Simulation summary

Calculations on ordered SnSi₀.₅Ge₁.₅N₄ (space group Pm, monoclinic) with optB86b-vdW (remark: doubtful: it includes the strain energy of another functional's geometry) yield a ΔE_mix vs. Pm SnGe₂N₄ and Pm SnSi₂N₄ of 12.88 meV per atom.